LiAlH4 (space group I41/a), (001) surface, 10.4 Å film by HSE06 → distance between the film's outermost nuclei 9.528 Å, shortest distance between two atoms 1.627 Å
chalcopyrite-type zinc germanium diphosphide, Te dopant on a Ge site, site fraction 1/8 by MACE-MPA-0+D3(BJ) (machine-learned potential) → substitution energy 2.26 eV
cubic zirconium pyrovanadate (space group Pa-3), Pt dopant on a Zr site, site fraction 1/4 by HSE06 → substitution energy 10.23 eV
In4AlP4As (space group Imm2), Cd dopant on an In site (site 3 of 4), site fraction 1/12 by r²SCAN → lattice constant a 4.103 Å, lattice constant b 4.146 Å, lattice constant c 29.50 Å, mean distance from the doped site to its 4 nearest neighbours 2.557 Å, change in volume per atom -0.120 %